r2SCAN on r2SCAN+rVV10 geometries predicts that a polar o-phase (Pca21) Hf0.5Zr0.5O2 (101) film with 6 layers of metal ions and vacuum on both sides (polar axis c, Hf and Zr in alternate planes, 1×2 cell, with 1 × (O²⁻ added on the positive face and O²⁻ taken off on the negative face) per 74 Å² cell) (remark: not checked against measurements) has a specific surface energy (mean of both faces) of 1.8 J m⁻², a ΔE vs. bulk monoclinic (P21/c) of 740.6 meV per cation, an energy of the parent bulk crystal relative to the bulk monoclinic (P21/c) phase of 54.6 meV per cation, a reaction energy per pair of charges placed on the surfaces, relative to the clean slab (negative if favourable) of -0.663 eV and a vacuum level of the positively polarized surface relative to the negatively polarized surface of 0.58 eV.